DFT results

Crystal, System, Theory, Remark, "ε(+1/-1) − E_VBM, In₀.₅Ga₀.₅As [eV]"
an O vacancy with added H near the interface of Al2O3 on As-terminated In0.5Ga0.5As(001), "1.8 Å into the amorphous Al2O3 from interface 1, the upper As-terminated (001) face of In0.5Ga0.5As against Al2O3", HISS, one site in one model; the same calculation in HSE06 missed its lab check, 0.69